First-principles data

Compound  System  Method  Remark  Result
InGaZnO4 (R3m) with Ti on 11.1% of the Zn sites (1.4×10²¹ cm⁻³)  crystal with Ga and Zn in separate layers, periodic array of neutral dopants, at the undoped r2SCAN lattice, no spin-orbit coupling  HSE06 on r2SCAN geometries  not checked against measurements; unreliable, as the coarse k-mesh may polarize the carriers falsely  Ev(minority spin) − Ev(majority spin) 0.002 eV; exchange splitting of the conduction band minimum (minority minus majority spin) 0.008 eV
aqueous [Cu(NH3)3(H2O)3]³⁺ ion  singlet octahedral complex  B3LYP-D4/C-PCM with no outer waters  -  highest vibrational wavenumber in the harmonic approximation 3838 1/cm
the reaction Ta(CH3O)5(NH3)* → Ta(CH3O)5* + NH3* on N-terminated ε-TaN(10-11)  -  r2SCAN+rVV10//rev-vdW-DF2  the same calculation in rev-vdW-DF2 missed its lab check  ETS − EIS, with the adsorbed reactant as initial state 0.21 eV
2×1 reconstruction of clean Si0.25Ge0.75(001)  band of the symmetric P-H stretch of PH2 bonded to Si (one mode per cell) at the reacting site after the step PH3(g) → PH2* + H* (at the two atoms of one dimer (bare Si and bare Si)), lateral cell size 2.5 nm²  DFT-PBEsol  not checked against measurements; the product may have lower forms; rough, from few k-points  IIR per cell (in-plane, x + y) 6.4 km/mol
W at the Σ7 (321)[-111] symmetric tilt grain boundary in fcc Ir  one solute atom per 0.83 nm²  DFT-PBEsol  only its sign in r2SCAN was checked against measurements  Rice-Wang ΔW_sep per solute, most favorable free-surface site on either side of the fracture (< 0 embrittling) -0.27 eV
ferroelectric o-phase (Pca21) Hf0.5Zr0.5O2 (001) layer between two grounded W (110) contacts  8-cation-plane ordered-alloy film, bcc W electrodes strained to the film's in-plane lattice, abrupt monodomain model, P referenced to cubic fluorite, top electrode's interfacial plane replaced by Ta, polarization directed toward the top interface  TASK on r2SCAN+rVV10 geometries  not checked against measurements  shift of the top interface's electron barrier from the unmodified interface's -0.71 eV
Si(001)–Al2O3 interface  Si dangling bond (backed by two Si and one O) with P in place of the Si (charge -1; spin moment 1 μB; 0.8 Å into the Si from the interface; nearest its centre are P at 0.0 Å, Si at 2.2 Å and Si at 2.2 Å) in a stack  PBEsol on HSE06 geometries  atoms' shifts narrowly missed their lab check; one small model of the interface; includes a wider rearrangement of the stack  defect-induced initial-state Si 2p core-level shift for one atom 3.7 Å from the defect center -0.01 eV; defect-induced initial-state O 1s core-level shift for one atom 3.7 Å from the defect center -0.26 eV; defect-induced initial-state Si 2p binding-energy shift for one atom 3.8 Å from the defect center (lower-valued of 2 site types at that distance) -0.15 eV; defect-induced ΔEB(Si 2p) (initial state, one atom 3.8 Å from the defect center, higher of 2 distinct values there) -0.07 eV; mean initial-state Si 2p core-electron binding energy shift (ΔCEBE) induced by the defect on 2 atoms lying 3.9 Å from its centre -0.08 eV; defect-induced initial-state O 1s core-level shift for one atom 3.9 Å from the defect center -0.01 eV
alpha-cristobalite SiO2 (101) surface carrying 4.9 × 10¹⁴ single silanols/cm²  band of the bend of OH bonded to B (mixed with the Si-O stretch of O bonded to B and Si; B-O stretch of O bonded to B and Si; the highest in wavenumber of 3 such; one mode per cell) at the reacting site before the step B-O-H* + Hf(NMe2)4 → B-O-Hf(NMe2)3* + HNMe2 (earlier: BCl3 binds at O-H and loses Cl as HCl, then H2O replaces the grafted group's Cl with OH, releasing HCl (twice)), lateral cell size 1.6 nm²  r2SCAN+rVV10  not checked against measurements  per-cell infrared absorption intensity for light polarized normal to the surface 64 km/mol
the aqueous oxidation of the Si-Si bond of SiHF2-SiH3 (a cluster model of silicon) by H2O2 with NH3  3 further explicit waters, etchant at 1 mol/L, its parts already together, multistep oxidation  B3LYP-D4/C-PCM  this method missed its lab check  ΔG(lower → upper point) at T = 25 °C using the barrier-determining pair from ωB97M-V 20.7 kJ/mol
amorphous Ir45Ta55 with one Ta atom replaced by Ti  averaged over sites  DFT-r2SCAN  not checked against measurements; a learned potential made the glass; only 2 sites gave a value  E_sub (vs. bulk Ti and bulk Ta) -0.48 eV
amorphous indium gallium zinc oxide with an atomic ratio of In:Ga:Zn = 2:3:1  In atom (bonded to 5 O and 1 H; to 6 O without the defect; 2.27 Å from the defect) at an O vacancy holding one H (charge -1; as H on metal; the missing O was bonded to 2 In and 2 Ga; nearest metals Ga at 1.8 Å, In at 2.4 Å, Ga at 2.5 Å, In at 3.1 Å and In at 3.3 Å)  LAK on r2SCAN geometries  such values missed their lab check, which had only other elements; a learned potential made the glass; it may ionize in a larger cell; metals trap two of the electrons, and in HSE06 such forms are almost never as stable as charge +1  ¹¹⁵In C_Q 124 MHz
N vacancy with added Cl near the interface of Si3N4 on the polar faces of Al0.25Ga0.75N  Al0.25Ga0.75N side of interface 1 with Si3N4 (Al0.25Ga0.75N(0001), metal polarity), distance 1.4 Å  DFT-HSE06  one site in one model; not checked against measurements  E_bind of Cl (isolated-atom reference, positive = stable against loss of the atom), same charge +2 with and without the atom 3.52 eV; energy cost of removing the bound Cl as a free atom with the Fermi energy at the valence band edge Ev of Al0.25Ga0.75N 2.77 eV; binding energy relative to an isolated Cl atom with the Fermi level at midgap of Al0.25Ga0.75N (positive = bound) 2.21 eV; energy gain on capture of a neutral Cl atom from vacuum (Fermi level at the Al0.25Ga0.75N conduction-band minimum, positive if exothermic) -0.35 eV
amorphous SiO2 capacitor with Mo(110) electrodes and 1.8 excess O atoms per nm²  O atom (bonded to 1 Si at 1.57 Å and 1 La at 2.24 Å with an angle of 120°; bonded to the added La; 3.5 Å into the amorphous SiO2 from the electrode's outer plane) at La on Si's site (3.9 Å into the amorphous SiO2 from the electrode's outer plane) in a stack  LAK ΔSCF on r2SCAN geometries  atoms' shifts narrowly missed their lab check; one small model of the interface; the stack has a lower, rebuilt form; includes a wider rearrangement of the stack; atoms move off their sites; the oxide's binding energies are probably too high  O 1s XPS peak position in binding energy (EF = 0, calibrated to one measured peak) 529.68 eV
pristine Rh(111) surface  reaction SiMe3* → SiMe2* + Me* (further dissociation; following SiMe3(NMe2) → SiMe3* + NMe2*; the grafted Si is bonded to one Rh of the surface), 0.99 nm² slab cell  transition-state theory on rev-vdW-DF2//r2SCAN+rVV10  not checked against measurements; its electronic state is in doubt; r2SCAN+rVV10's magnetism here may be an artefact  decadic logarithm of the kinetic constant for passing over the barrier, k in s⁻¹, at 100 °C 10.6; decadic logarithm of the kinetic constant for passing over the barrier, k in s⁻¹, at 200 °C 10.9; decadic logarithm of the kinetic constant for passing over the barrier, k in s⁻¹, at 300 °C 11.1; decadic logarithm of the kinetic constant for passing over the barrier, k in s⁻¹, at 400 °C 11.3
Si(100)-(2×1) with one OH and one H coadsorbed on each dimer in a non-alternating arrangement along the row  C atom (in C6H19AlN3; bonded to 3 H and N; C-N 1.48 Å; one of 2 alike) of reacted Al(NMe2)3 (turned into C6H19AlN3 (with H from the slab, on O)), surface concentration Γ = 0.85 nm⁻²  PBEsol ΔSCF on r2SCAN+rVV10 geometries  its lab check passed, but had no case like this; the surface is metastable, as it has a lower form; other products may be lower  EB(C 1s) (adsorbate-free surface E_vac = 0, calibrated to one experimental line) 291.08 eV
a shorted capacitor of tetragonal (P4mm) PbZr0.5Ti0.5O3 (001) between LaO-ended LaNiO3(001) electrodes  17 cation planes thick, ending in (Zr,Ti)O2, ordered alloy, cubic perovskite LaNiO3 strained to fit the film, abrupt single-domain model  RPBE on r2SCAN+rVV10 geometries  not checked against measurements; the electrode is strained by up to 5.1%; sensitive to spin; carriers spilled into the film in r2SCAN+rVV10, so barriers and fields reflect a pinned band edge, not the interface  E⊥ in the film (normal to the film plane, negative if opposing P) -5.1 MV/cm
reaction Ti(CH3)2Cp2* → Ti(CH2)(CH3)Cp2* + H* on Si-terminated C54-TiSi2(111) precovered with 13.2 H per nm²  simulation cell of 1.82 nm² in the surface plane  harmonic transition-state theory on r2SCAN+rVV10//rev-vdW-DF2  the same calculation in rev-vdW-DF2 missed its lab check on clean surfaces' barriers; the layer has a lower arrangement that the search missed; the barrier may be too high, as the path starts above the reactants' lowest state; the surface itself rearranges; counts from the reactant's rearranged layer; the top may be too high, as its layer is in a higher form than the reactant's; the search may have missed a lower arrangement of the layer; may include a further rebuilding of the surface; only an estimate, as no saddle converged; may be too fast, as any rise to the separated fragments isn't counted  log10 of the probability of reaction per impinging gas molecule at 300 °C, provided the layer does not block it -17.0
GaN (gallium(III) nitride)  complex of Sc replacing Ga and Li replacing Ga, charge -1, spin 1/2, about C1 symmetry, nucleus: Ga with 4 N at 1.93 to 1.95 Å, 1.94 Å from the atom with the most spin, the lower in isotropic coupling's size of 2 such  DFT-HSE06  -  ⁶⁹Ga quadrupole coupling constant 13.7 MHz; quadrupole asymmetry parameter 0.24; site spin magnetisation (Voronoi-cell integration) -0.006 electrons; integrated s spin density inside the atomic PAW sphere -0.006 electrons; atomic p spin population ρp (PAW sphere) -0.011 electrons; d-orbital spin population in the atom's PAW sphere 0.009 electrons
amorphous indium gallium zinc oxide with an atomic ratio of In:Ga:Zn = 2:1:3  O atom (bonded to 1 In and 2 Ga; 3.28 Å from the defect) at interstitial H (charge +1; as a hydroxyl; nearest metals Zn at 2.4 Å, Zn at 2.5 Å, Zn at 2.6 Å, Ga at 2.9 Å and Zn at 3.2 Å)  DFT-r2SCAN  not checked against measurements; a learned potential made the glass; includes a lasting rearrangement of the glass; without the cell's charged background, about 0.2 eV higher per unit of positive charge; with the core hole its sign may differ  initial-state O 1s core-level binding energy shift relative to the O average in the defect-free film 0.20 eV; initial-state O 1s core-level binding energy shift relative to the same atom in the defect-free structure 0.10 eV
CHNC(CH3)NC on Al/Ru-terminated RuAl(110)  -  rev-vdW-DF2  this method missed its lab check  formation energy relative to CH4(g), NH3(g) and H2(g) 4.14 eV
hydroxylated m-HfO2(-111) with 2.3 terminal and 2.3 bridging OH groups per nm²  reaction O-H* + VO(OiPr)3 → O-VO(OiPr)2* + iPrOH (first ligand exchange), 1.31 nm² slab cell  rev-vdW-DF2//r2SCAN+rVV10  not checked against measurements  ΔE_ads before reaction (negative if bound) -2.12 eV; energy of reaction between isolated reactants and isolated products -2.00 eV; E_rxn with the gaseous product still adsorbed, relative to the separated reactants -1.73 eV
hydroxylated α-Al2O3(0001) with 15.3 bridging OH per nm²  reaction O-TaCl4* + H2O → O-TaCl3(OH)* + HCl (co-reactant's ligand exchange; following O-H* + TaCl5 → O-TaCl4* + HCl; the grafted Ta is bonded to one O and two OH of the surface), periodic cell with a 1.37 nm² cross section  transition-state theory on r2SCAN+rVV10  this method missed its lab check on barriers; a higher saddle may lie on the way; a lower path may exist  base-10 logarithm of the forward reaction rate (s⁻¹ per vacant site) for the gaseous reactant at 1 Torr and 100 °C -1.0; base-10 logarithm of the forward reaction rate (s⁻¹ per vacant site) for the gaseous reactant at 1 Torr and 200 °C -0.4; base-10 logarithm of the forward reaction rate (s⁻¹ per vacant site) for the gaseous reactant at 1 Torr and 300 °C -0.1; base-10 logarithm of the forward reaction rate (s⁻¹ per vacant site) for the gaseous reactant at 1 Torr and 400 °C 0.2; common logarithm of the rate coefficient in s⁻¹ for reaction from the adsorbed state at T = 100 °C -0.3; common logarithm of the rate coefficient in s⁻¹ for reaction from the adsorbed state at T = 200 °C 2.3
O vacancy holding one H in amorphous In-Sn oxide (In:Sn = 1:1)  averaged over sites  DD-PBE0  a learned potential made the glass; not checked against measurements  lowest Eb, metal-bound H → OH, single hop, charge +1 0.84 eV
rhombohedral lanthanum aluminum oxide  Cr replacing Al, total magnetization (μB): 2 for q = +1, 3 for q = 0  DD-r2SCAN  -  (+/0) donor level above the valence band 1.60 eV; (+/0) donor level below the conduction band 4.64 eV